{"compound": "Ga4Pd7Co", "space_group": "No. 6", "method": "r2SCAN meta-GGA", "maximum atomic magnetic moment μ_max [Bohr magnetons]": 1.75, "magnetization [T]": 0.00, "abs((N_↑ − N_↓)/(N_↑ + N_↓)) at E_F [%]": 0.00, "energetic preference for ferromagnetism over the lowest-lying alternative ordering [meV per magnetic atom]": -11}
{"compound": "MoTaO4", "space_group": "No. 109", "method": "HSE06 hybrid DFT", "maximum atomic magnetic moment μ_max [Bohr magnetons]": 1.61, "magnetization [T]": 0.00, "energetic preference for ferromagnetism over the lowest-lying alternative ordering [meV per magnetic atom]": -36}
{"compound": "NaTlFeSc2S5", "space_group": "P3m1", "method": "r2SCAN meta-GGA", "maximum atomic magnetic moment μ_max [Bohr magnetons]": 3.21, "magnetization [T]": 0.00, "energetic preference for ferromagnetism over the lowest-lying alternative ordering [meV per magnetic atom]": -108.9}
{"compound": "V2AlO4", "space_group": "No. 74", "method": "r²SCAN+U", "remark": "the magnetic order is undecided", "maximum atomic magnetic moment μ_max [Bohr magnetons]": 2.16, "magnetization [T]": 0.00, "energetic preference for ferromagnetism over the lowest-lying alternative ordering [meV per magnetic atom]": -245}
{"compound": "RuTiO4", "space_group": "No. 88", "method": "r2SCAN meta-GGA", "maximum atomic magnetic moment μ_max [Bohr magnetons]": 0.99, "magnetization [T]": 0.00, "energetic preference for ferromagnetism over the lowest-lying alternative ordering [meV per magnetic atom]": -145}
{"compound": "PdMn3", "space_group": "No. 115", "method": "r2SCAN meta-GGA", "maximum atomic magnetic moment μ_max [Bohr magnetons]": 3.97, "magnetization [T]": 0.00, "abs((N_↑ − N_↓)/(N_↑ + N_↓)) at E_F [%]": 0.00, "energetic preference for ferromagnetism over the lowest-lying alternative ordering [meV per magnetic atom]": -214.3}
{"compound": "RuIn2O5", "space_group": "No. 62", "method": "r2SCAN meta-GGA", "maximum atomic magnetic moment μ_max [Bohr magnetons]": 0.77, "magnetization [T]": 0.00, "energetic preference for ferromagnetism over the lowest-lying alternative ordering [meV per magnetic atom]": -65}
{"compound": "Nb2AlScTe6", "space_group": "No. 164", "method": "r²SCAN+rVV10", "remark": "the magnetic order is undecided", "maximum atomic magnetic moment μ_max [Bohr magnetons]": 0.46, "magnetization [T]": 0.02, "abs((N_↑ − N_↓)/(N_↑ + N_↓)) at E_F [%]": 43, "energetic preference for ferromagnetism over the lowest-lying alternative ordering [meV per magnetic atom]": 0.0}
{"compound": "Cr2Mg2S5", "space_group": "No. 12", "method": "r²SCAN+rVV10", "remark": "the magnetic order is undecided", "maximum atomic magnetic moment μ_max [Bohr magnetons]": 2.79, "magnetization [T]": 0.37, "energetic preference for ferromagnetism over the lowest-lying alternative ordering [meV per magnetic atom]": 0.0}
{"compound": "MnTi3O", "space_group": "No. 221", "method": "r2SCAN meta-GGA", "maximum atomic magnetic moment μ_max [Bohr magnetons]": 3.67, "magnetization [T]": 0.31, "abs((N_↑ − N_↓)/(N_↑ + N_↓)) at E_F [%]": 61, "energetic preference for ferromagnetism over the lowest-lying alternative ordering [meV per magnetic atom]": 86}
{"compound": "HfFeNiO5", "space_group": "No. 55", "method": "r²SCAN+U", "maximum atomic magnetic moment μ_max [Bohr magnetons]": 1.86, "magnetization [T]": 0.00, "energetic preference for ferromagnetism over the lowest-lying alternative ordering [meV per magnetic atom]": -24}
{"compound": "Cr4AlSiS8", "space_group": "No. 26", "method": "r²SCAN+U", "maximum atomic magnetic moment μ_max [Bohr magnetons]": 3.53, "magnetization [T]": 0.65, "abs((N_↑ − N_↓)/(N_↑ + N_↓)) at E_F [%]": 100, "energetic preference for ferromagnetism over the lowest-lying alternative ordering [meV per magnetic atom]": 19}